Task: estimate the GGA-PBEsol result for the (10-10) facet of PtB (platinum monoboride) (P-3m1, no. 164) (film 10.6 angstroms in thickness).
Answer: density of states within about 0.2 eV of the Fermi level 0.247 states/eV per atom

Task: estimate the GGA-PBEsol result for the GaMnSi (001) surface (I4/mmm, no. 139) (film 9.2 angstroms in thickness).
Answer: density of states within about 0.2 eV of the Fermi level 0.529 states/eV per atom

Q: What does r²SCAN+D3(BJ) give for Y5PdCu4 (P4/mmm)?
A: The density of states within about 0.2 eV of the Fermi level is 0.580 states/eV per atom.

Task: estimate the optPBE-vdW result for the (100) surface of BaPt4Si4 (I4/m) (4.2 Å film).
Answer: density of states within about 0.2 eV of the Fermi level 0.577 states/eV per atom